Simulation summary

Hf$_{3}$NSn in Cmcm, orthorhombic was studied in r2SCAN, from the optical spectrum, where its plasma energy of the free electrons equals 3.53 eV.
Within r2SCAN, from the optical spectrum, Ti5CuBi3 in P63/mcm is found to have a plasma energy of the free electrons of 2.51 eV.
Within r2SCAN, from the optical spectrum, SiZr$_{2}$ in I4/mcm, tetragonal is found to have a plasma energy of the free electrons of 3.60 eV.
Within r2SCAN, from the optical spectrum, Ca$_{3}$Ge$_{4}$Zn$_{4}$ in Immm, orthorhombic (wavelength: 920, thickness: 10) is found to have a plasma energy of the free electrons of 2.42 eV.